Calculated properties

MoO2Br2(a) → MoOBr2(a) + O(a) on Si-terminated Mo3Si(110) predosed to a coverage of 17.7 Mo atoms/nm², 1.35 nm² cell / rev-vdW-DF2 (remark: the barrier may be too high, as the path starts above the reactants' lowest state) / length of the breaking Mo-O bond in the transition state 2.48 Å / imaginary frequency of the transition state (magnitude, rigid slab) 132 cm^-1 / Bader charge on the adsorbate in the transition state (net) -2.33 e / ZPVE correction to the forward barrier height -0.01 eV
the reaction MoO2I2* → MoOI2* + O* on Mo(321) precovered with 5.4 I per nm², 1.11 nm² cell / rev-vdW-DF2 (remark: the barrier may be far too high, as the path may not begin at the reactant's lowest pose) / length of the breaking Mo-O bond in the transition state 2.55 Å / imaginary frequency of the transition state (magnitude, rigid slab) 82 cm^-1 / Bader charge on the adsorbate in the transition state (net) -1.85 e / ZPVE correction to the forward barrier height -0.01 eV
loss of one O atom from adsorbed MoOBr3 to the surface, forming MoBr3* and O*, on Si-terminated Mo5Si3(110) / rev-vdW-DF2 / length of the breaking Mo-O bond in the transition state 2.30 Å / imaginary frequency of the transition state (magnitude, rigid slab) 156 cm^-1 / Bader charge on the adsorbate in the transition state (net) -1.86 e / ZPVE correction to the forward barrier height -0.03 eV